three-layer WS$_2$/MoS$_2$/WS$_2$ vdW heterostack with stacking order AbA-BcB-CbC (lowest layer first), stacking written from the bottom layer up, anion sites capitalized, lattice mismatch fully accommodated by strain | DFT (LDA) (remark: not checked against measurements) | valence band edge E$_v$ relative to the vacuum above the top surface -5.438 eV | CBM energy referenced to the top-surface vacuum level -4.406 eV
4-layer stack of GaSe in AbbA BccB AbbA BccB stacking, atomic planes listed from the bottom, A/B/C for anions and a/b/c for cations | rev-vdW-DF2 (remark: not checked against measurements) | valence band edge E$_v$ relative to the vacuum above the top surface -5.436 eV | CBM energy referenced to the top-surface vacuum level -4.415 eV
a bilayer of WSSe (Se-W-S from the bottom) on MoSe2 in AbA BaB stacking, sites lettered from the bottom, anions in capitals, strained to a common lattice | DFT (LDA) (remark: not checked against measurements) | valence band edge E$_v$ relative to the vacuum above the top surface -5.877 eV | CBM energy referenced to the top-surface vacuum level -4.754 eV
4-layer MoS$_2$ slab with the stacking sequence AbA BcB CbC BaB, atomic planes listed from the bottom, A/B/C for anions and a/b/c for cations | optB86b-vdW (remark: not checked against measurements) | valence band edge E$_v$ relative to the vacuum above the top surface -5.587 eV | CBM energy referenced to the top-surface vacuum level -4.572 eV
bilayer of α-In2Se3-type Ga2Se3 (fourfold side up) on α-In2Se3-type Ga2Se3 (fourfold side down) in AbBcA CaBbC stacking, atomic planes listed from the bottom, A/B/C for anions and a/b/c for cations | optB86b-vdW (remark: not checked against measurements) | valence band edge E$_v$ relative to the vacuum above the top surface -4.993 eV | CBM energy referenced to the top-surface vacuum level -4.237 eV
2L H-MoTe$_2$ (parallel, AbA BcB), layers pressed together at 8 GPa, registry given from bottom to top, anions as capital letters | HSE06 on r2SCAN+rVV10 geometries (remark: not checked against measurements) | vacuum-aligned VBM at Γ (upper-side vacuum) -4.514 eV | layer-resolved VBM weight (layer 1, numbered bottom to top) 47 % | layer-resolved VBM weight (layer 2, numbered bottom to top) 53 % | K-point conduction-band minimum (CBM) measured from the upper-surface vacuum level -3.961 eV | wavefunction weight on layer 1 from the bottom at the conduction band edge E$_c$ 100 % | wavefunction weight on layer 2 from the bottom at the conduction band edge E$_c$ 0.00 %
5-layer stack of WSe2 in AbA CaC AbA CaC AcA stacking, atomic planes listed from the bottom, A/B/C for anions and a/b/c for cations | optB86b-vdW (remark: not checked against measurements) | valence band edge E$_v$ relative to the vacuum above the top surface -5.027 eV | CBM energy referenced to the top-surface vacuum level -3.951 eV
stack of α-In2Se3 (fourfold side down), α-In2Se3 (fourfold side up) and α-In2Se3 (fourfold side down) (bottom to top) in AbBcA CaBbC AbBcA stacking, atomic planes listed from the bottom, A/B/C for anions and a/b/c for cations | optB86b-vdW (remark: not checked against measurements) | valence band edge E$_v$ relative to the vacuum above the top surface -6.392 eV | CBM energy referenced to the top-surface vacuum level -6.010 eV
parallel bilayer of Bi2Se3 on InSe in AbbA CaBcA stacking, stacking written from the bottom layer up, anion sites capitalized, lattice mismatch fully accommodated by strain | HSE06 on r2SCAN+rVV10 geometries (remark: not checked against measurements) | highest valence-band energy minus the top-side vacuum energy, at 0.12 of the way from the Γ point to the K point -6.011 eV | layer-resolved VBM weight (layer 1, numbered bottom to top) 51 % | layer-resolved VBM weight (layer 2, numbered bottom to top) 49 % | vacuum-aligned CBM at the Gamma point (top-side vacuum reference) -4.742 eV | wavefunction weight on layer 1 from the bottom at the conduction band edge E$_c$ 8 % | wavefunction weight on layer 2 from the bottom at the conduction band edge E$_c$ 92 %
2L WS$_2$ (3R, AbA/BcB), layers pressed together at 1 GPa, registry given from bottom to top, anions as capital letters | HSE06 on r2SCAN+rVV10 geometries (remark: not checked against measurements) | vacuum-aligned VBM at Γ (upper-side vacuum) -5.694 eV | layer-resolved VBM weight (layer 1, numbered bottom to top) 46 % | layer-resolved VBM weight (layer 2, numbered bottom to top) 54 % | K-point conduction-band minimum (CBM) measured from the upper-surface vacuum level -3.880 eV | wavefunction weight on layer 1 from the bottom at the conduction band edge E$_c$ 100 % | wavefunction weight on layer 2 from the bottom at the conduction band edge E$_c$ 0.00 %
a stack of MoSe2, WSe2 and MoSe2 (bottom to top) in AbA BcB CaC stacking, sites lettered from the bottom, anions in capitals, strained to a common lattice | DFT (LDA) (remark: not checked against measurements) | valence band edge E$_v$ relative to the vacuum above the top surface -5.238 eV | CBM energy referenced to the top-surface vacuum level -4.271 eV
a 5-layer stack of BN in Ab Ba Ac Ba Ab stacking, sites lettered from the bottom, anions in capitals | rev-vdW-DF2 with spin-orbit coupling (remark: not checked against measurements) | highest valence-band energy minus the top-side vacuum energy, at 0.95 of the way from the Γ point to the K point -6.038 eV | layer-resolved VBM weight (layer 1, numbered bottom to top) 32 % | layer-resolved VBM weight (layer 2, numbered bottom to top) 18 % | layer-resolved VBM weight (layer 3, numbered bottom to top) 0.00 % | layer-resolved VBM weight (layer 4, numbered bottom to top) 18 % | layer-resolved VBM weight (layer 5, numbered bottom to top) 32 %